Calculated properties

Calculations on Ca2YCu9 (P63/mmc) with DFT (r2SCAN) yield a mean atoms-in-molecules (AIM) basin volume for Ca of 13.3 Å3, a mean atoms-in-molecules (AIM) basin volume for Y of 15.7 Å3 and a mean atoms-in-molecules (AIM) basin volume for Cu of 16.2 Å3.